Fe2P-type Pd₂Si, +2% biaxial strain in the (10-10) plane, other dimensions held by r2SCAN -> density of states within about 0.2 eV of the Fermi level 0.214 states/eV per atom, energy relative to the unstrained cell 12.82 meV/atom, mean in-plane stress, positive in tension 6.798 GPa
tetragonal Cu₂HgO₂Se₂Sr₂ (space group I4/mmm, No. 139) by WC -> density of states within about 0.2 eV of the Fermi level 0.055 states/eV per atom